Simulation summary

Within rev-vdW-DF2, subsurface interstitial Si under the Ir(111) surface (1.7 Si atoms/nm², most stable site 2.15 to 4.3 Å deep) (remark: metastable, as a structure with a displaced host atom lies over 1 eV lower) is found to have a lowest of the three vibrational frequencies of Si (host atoms fixed) of 487 cm^-1, a Si vib. freq. (fixed host, 2nd highest of 3 modes) of 489 cm^-1 and a vibrational wavenumber of Si in the frozen host (highest of its three modes) of 543 cm^-1.
Si/Al(111) (2.0 × 10¹⁴ Si atoms/cm², lowest-energy position) was studied in rev-vdW-DF2, where its lowest of the three vibrational frequencies of Si (host atoms fixed) equals 173 cm^-1, its Si vib. freq. (fixed host, 2nd highest of 3 modes) equals 178 cm^-1 and its vibrational wavenumber of Si in the frozen host (highest of its three modes) equals 275 cm^-1.
Within rev-vdW-DF2, the transition state for diffusion of Si into the Al/Ni-terminated NiAl(110) surface (1.4 Si atoms/nm², between its most stable site on the surface and that 2.15 to 4.3 Å deep) is found to have a lower transverse-mode frequency of silicon in the rigid-lattice approximation of 362 cm^-1 and a larger of the two silicon normal-mode frequencies transverse to the reaction path with the host immobilized of 446 cm^-1.